AgCu8Sn3 (space group C2, monoclinic), neutral silver antisite on the tin site (next to 12 Cu), 48-atom cell, from the pure elements; r²SCAN+rVV10+SOC (remark: doubtful: it includes the strain energy of another functional's geometry); E_f 0.25 eV